Simulation summary

orthorhombic ZnSiN2 [Pna21], -1% uniaxial strain along [001] | DFT (PBEsol) | electron effective mass 0.33 m_e
PbRbI2Br [Pmmm], under an applied pressure of 6 GPa | DFT (PBEsol) | electron effective mass 0.24 m_e